First-principles data

1. SiP2O7 (P63/m), Cl on O's site, site 12i at 0.06 0.33 0.09: r2SCAN with HSE06 band edges (-1/+1) level relative to the valence band maximum 4.80 eV, (-1/+1) level's depth below the conduction band minimum 3.38 eV
2. Ag1 P15 (P-1, no. 2), (1-10) face, outermost layer AgP3, subsurface 2 P, from the bulk band edges: HSE06 E_vac − E_CBM 3.72 eV
3. B2 W3 (P4/mbm, no. 127), (201) face, outermost layer B, subsurface W: r²SCAN work function 4.82 eV
4. Ag2 Ge1 Te3 (Cc, no. 9), (11-1) face, outermost layer a half layer of Ag, subsurface Ag and Te: r2SCAN+rVV10 work function 5.40 eV